Computed values

* LiNi3O4 in I4/mmm: derived from r2SCAN and from harmonic phonons (PBEsol) harmonic volumetric lattice heat capacity CV/V at 298 K (PBEsol) 3.95 MJ/(m³·K)
* ordered Rb0.75Na0.25F in R-3m: DFT-r2SCAN cohesive energy per atom 3.68 eV atom⁻¹